{"formula": "Sr₃Y₂BiCu₃FeO₁₂", "sg": "No. 38", "xc": "r²SCAN+U", "electron density of states mass [m_e]": 1.4, "effective density of conduction states at 300 K [per cm³]": 4.1e+19, "distance to the next conduction band of its spin [eV]": 0.12, "distance to the conduction bottom of the other spin [eV]": 0.07, "hole mass [m_e]": 0.68, "hole density of states mass [m_e]": 1.6}
{"formula": "CoIr₂Zn", "sg": "No. 160", "xc": "r2SCAN meta-GGA", "magnetisation [T]": 0.60, "spin polarisation at Fermi level [%]": -44}
{"formula": "FeCo₂Ir", "sg": "No. 123", "xc": "r2SCAN meta-GGA", "mean Bader basin volume (Fe) [Å³]": 10.1, "mean Bader basin volume (Co) [Å³]": 10.7, "mean Bader basin volume (Ir) [Å³]": 17.7}
{"formula": "CoPdPt₂", "sg": "No. 123", "xc": "r2SCAN meta-GGA", "bulk modulus [GPa]": 227}
{"formula": "Ba₂Ga₂As₂P", "sg": "No. 12", "xc": "r²SCAN+rVV10", "unscreened plasma energy of free electrons [eV]": 3.02, "least unscreened plasma energy over polarisations [eV]": 0.79, "lowest plasmon [eV]": 11.91, "interband onset [eV]": 0.48, "sunlight absorbed by an opaque piece [%]": 59, "daylight through a 10 nm film [%]": 39}
{"formula": "Ti₂Zn₃In₃", "sg": "No. 47", "xc": "r2SCAN meta-GGA", "wavelength (dip in reflectance) [nm]": 450, "reflectance (dip in reflectance) [%]": 41}
{"formula": "V₂W₆Mo", "sg": "No. 164", "xc": "r2SCAN meta-GGA", "plasma frequency [eV]": 6.21, "rms Fermi velocity [×10⁵ m/s]": 7.53, "resistivity times mean free path [×10⁻¹⁶ Ω m²]": 10.4, "lowest plasma frequency [eV]": 6.16, "highest plasma frequency [eV]": 6.24, "resistivity times mean free path along best axis [×10⁻¹⁶ Ω m²]": 10.4}
{"formula": "K2Ce2S5", "sg": "Cmce", "xc": "r²SCAN+rVV10", "electron density of states mass [m_e]": 12, "effective density of conduction states at 300 K [per cm³]": 1.1e+21, "distance to the next conduction band [eV]": 0.00, "hole mass [m_e]": 1.6, "hole density of states mass [m_e]": 4.4, "effective density of valence states at 300 K [per cm³]": 2.3e+20}
{"formula": "Sc₆AsSe₂S₃", "sg": "No. 12", "xc": "r2SCAN meta-GGA", "permittivity at 633 nm (ε1)": -2.4, "permittivity at 633 nm (ε2)": 4.0}
{"formula": "AgCuP₂S₆", "sg": "No. 15", "xc": "r2SCAN meta-GGA", "electron density of states mass [m_e]": 3.5, "effective density of conduction states at 300 K [per cm³]": 1.6e+20, "distance to the next conduction band [eV]": 0.00, "hole mass [m_e]": 2.2, "hole density of states mass [m_e]": 4.6, "effective density of valence states at 300 K [per cm³]": 2.5e+20}
{"formula": "Hf₄Cu₂AsP", "sg": "No. 6", "xc": "r2SCAN meta-GGA", "interband ε2 (3 eV)": 12, "interband ε2 (5 eV)": 11}
{"formula": "C₇NClF₄", "sg": "No. 29", "xc": "r²SCAN+rVV10", "distance to the next valence band [eV]": 0.00}